When InGa$_3$TeSe$_3$ (#8) is calculated with HSE06+D3, the calculated smallest direct gap is 1.370 eV.

When the $\mathrm{Sn_{i}}^{0}$ defect in Ag$_{12}$InSn$_3$ (#123) (vs. pure elements, 32 atoms/cell) is calculated with PET-OMat-S (machine-learned potential), the ΔE$_f$ is 2.35 eV.

We ran TM on a (001) slab of YZr$_2$N$_3$ (#139) (7.0 Å thick) and found that its average DOS within approximately ±0.2 eV of the Fermi level is 0.237 states/eV per atom.

We ran SOGGA on the $\mathrm{Sn_{Ir}}$ defect in Ca$_5$Ir$_3$O$_{12}$ (#189) (on 1 of 6 sublattice sites) and found that its average DOS within approximately ±0.4 eV of the Fermi level is 0.538 states/eV per atom.